Task: estimate the r2SCAN+rVV10 result for HF/β-Si3N4(10-10) (1.5 molecules nm⁻² adsorbed on the clean surface) (lateral cell area of 1.32 nm²) (remark: a rebuilt layer, which a real surface needn't reach; from a provisional projection).
Answer: pre-modification mean ICOHP of the back bonds to N that survive, at surface Si that becomes bonded to 1 added F -9.75 eV and mean ICOHP per intact Si–N back bond in the modified surface, surface Si carrying 1 added F -8.33 eV